Task: estimate the DFT-LDA result for hexagonal CdSiN2 in P-6m2, #187.
Answer: density of states N(E) averaged over approximately EF ± 0.2 eV 0.373 states/eV per atom and average band velocity magnitude at EF 4.323 10⁵ m/s

Task: estimate the r2SCAN meta-GGA result for tetragonal RhCuAl4 in P4/mmm, #123 (under an applied pressure of 5 GPa).
Answer: length of lattice vector a 4.178 Å, unit-cell edge length c 5.417 Å, ρ 4.817 g/cm³, mean nearest-neighbour distance 2.488 Å, minimum first-shell coordination distance d_min of Rh 2.492 Å and maximum distance from Rh to its first-shell neighbors 2.709 Å

Task: estimate the SCAN result for Al2PAs in Cm (remark: doubtful: it includes the strain energy of another functional's geometry).
Answer: E − E(Cc) 0.57 meV per atom

Q: What does r2SCAN meta-GGA give for trigonal ordered Ge0.5Si0.5O2 in P321, #150 (+1% (0001) biaxial strain) (remark: doubtful)?
A: The mh* (harmonic average over directions) is 2.181 m_0.

Q: What does PBEsol+D3(BJ) give for NaLiSiH6 in F-43m?
A: The elastic stiffness constant C44 is 23.69 GPa, the ν (Hill average) is 0.215, the vL (polycrystal) is 7.377 km s⁻¹, the transverse sound velocity vt of the polycrystalline aggregate is 4.446 km s⁻¹ and the Debye temperature ΘD from the average sound velocity is 703.0 K.

Q: What does DFT (PBE) give for rhombohedral Li2TiWO6 in R3, #146?
A: The length of lattice vector a is 5.100 Å, the unit-cell edge length c is 13.69 Å, the ρ is 5.519 g/cm³ and the mean nearest-neighbour distance is 1.883 Å.

Task: estimate the DFT (PBEsol) result for cubic CdSc2S4 in Fd-3m, #227.
Answer: V/N 22 A^3/atom

Task: estimate the r2SCAN meta-GGA result for CsNiCl3-type CsCdBr3 (uniaxial strain ∥ [0001]: +1%).
Answer: conduction-band effective mass 0.33 m_0

Task: estimate the DFT (PBE) result for hexagonal In2GaAlO6 in P-6m2, #187.
Answer: elastic stiffness constant C33 274.4 GPa, elastic stiffness constant C44 97.09 GPa, ν (Hill average) 0.303, vL (polycrystal) 6.833 km s⁻¹, transverse sound velocity vt of the polycrystalline aggregate 3.634 km s⁻¹ and Debye temperature ΘD from the average sound velocity 533.5 K

Q: What does WC give for orthorhombic PbSi2C2Sn in Imm2, #44 (remark: doubtful: it includes the strain energy of another functional's geometry)?
A: The ΔEf is 0.3 eV/atom.

Q: What does optB88-vdW give for trigonal W3VS2Se6 in P3m1, #156?
A: The net spin moment is 0.1 μ_B/atom.

Task: estimate the DFT (PBEsol) result for HfTa2W2C5 in Imm2 (+2.4% uniaxial strain along [010]).
Answer: V/N 11 A^3/atom